crystal; symmetry; system; theory; remark; result; experimental value
ordered Mo0.5W0.5N(11-20); No. 187; 7.1 Å film; rev-vdW-DF2; -; work function 4.73 eV; -
rock-salt scandium nitride; -; -; LDA; -; "density of states within about 0.4 eV of the Fermi level 0.041 states/eV per atom; shear modulus (Hill average) 177.9 GPa; Young's modulus (Hill average) 423.4 GPa; elastic constant C11 467.7 GPa; elastic constant C12 107.7 GPa; elastic constant C44 176.5 GPa"; -
alpha-sodium aluminate(11-20); No. 166; 7.2 Å film; CHGNet 0.3.0 (machine-learned potential); -; surface energy 1.02 J/m2; -
ordered PtGe0.5Si0.5; No. 31; Al dopant on a Ge site (Al_Ge), 1 in 8; PBE; doubtful: it includes the strain energy of another functional's geometry; substitution energy -1.29 eV; -
chalcopyrite silver gallium selenide(110); No. 122; 8.4 Å film; r²SCAN; -; calculated smallest direct gap 1.842 eV; bulk AgGaSe2 (chalcopyrite, I-42d): band gap = 1.85 eV
InBNSb(11-20); No. 160; 5.4 Å film; LDA; -; work function 4.66 eV; -
NaCoOTe; R3m; (11-20) surface, 9.8 Å film; PBEsol; doubtful: the cells may differ in a second way, such as a distortion that only some of them made, so their differences needn't come from the stated change; "mean distance to the nearest neighbour 2.113 Å; distance between the film's outermost nuclei 9.304 Å; shortest distance between two atoms 1.807 Å"; -
TeSO6; R-3; neutral S vacancy, 32-atom cell; LDA; -; "net spin moment of the cell 5.999 μB; largest spin moment on one atom 0.493 μB"; -
α-copper indium diselenide; -; Cd dopant on an In site (Cd_In), 1 in 8; PBEsol; -; "lattice constant a 5.743 Å; lattice constant c 11.64 Å; mean distance from the doped site to its 4 nearest neighbours 2.623 Å; change in volume per atom -0.343 %"; -
GaBP2(11-20); No. 160; 7.0 Å film; PBE; doubtful: it includes the strain energy of another functional's geometry; surface energy 0.47 J/m2; -
ordered Ga0.25Al0.75N; No. 156; C dopant on a N site (C_N) (site 4 of 4), under +3% of biaxial strain in the (0001) plane, 6.25% C; PBEsol; -; "lattice constant a 3.224 Å; lattice constant c 9.934 Å; mean distance from the doped site to its 4 nearest neighbours 1.975 Å; change in volume per atom 0.216 %"; -
BiSbTe3; No. 160; nanosheet, 1 layer; HSE06@PBE; doubtful; electron affinity 4.08 eV; -
arsenic telluride; No. 12; neutral Te self-interstitial (Te_i), 30-atom cell, Te-rich; optB88-vdW; doubtful: it includes the strain energy of another functional's geometry; formation energy 3.53 eV; -
GaAl4P3As2; No. 160; -; PET-OMAD-S (machine-learned potential); -; "shear modulus (Hill average) 40.10 GPa; Young's modulus (Hill average) 102.3 GPa; elastic constant C11 138.4 GPa; elastic constant C12 50.34 GPa; elastic constant C13 40.17 GPa; elastic constant C33 145.4 GPa"; -
SnGe; P-3m1; -; PBEsol; -; density of states within about 0.4 eV of the Fermi level 0.085 states/eV per atom; -
ordered ZnS0.75Se0.25; No. 38; -; MACE-MPA-0+D3(BJ) (machine-learned potential); -; volume 20.3 Å³/atom; -
ordered Mg0.5Zn0.5Se; No. 166; -; PBE0@PBE; -; "calculated widest gap near the Fermi level 1.840 eV; calculated gap between filled and empty levels 1.840 eV"; -
stishovite (SiO2); P42/mnm; (001) surface, 6.7 Å film; RPBE; -; ionization potential 6.68 eV; SiO2 (amorphous): ionisation energy = 9.4 eV
ordered CdSe0.25Te0.75(010); No. 8; 9.2 Å film; r²SCAN+D3(BJ); -; calculated band gap 1.87 eV; -
Sn2Ge2SSe3; Pm; sheet, 1 layer; LDA; doubtful; ionization potential 5.01 eV; -
AlBP2(010); No. 8; 8.3 Å film; PBEsol; -; calculated band gap 0.00 eV; -
BiSbBr6; No. 5; -; PBE+D3(BJ); -; electron effective mass 0.61 m_e; -
ZrTiNbN3; Imm2; neutral Zr vacancy, 30-atom cell; PBEsol; -; density of states within about 0.4 eV of the Fermi level 0.364 states/eV per atom; -
Mg2AlNbO6; No. 146; -; PBE; -; bulk modulus 161 GPa; -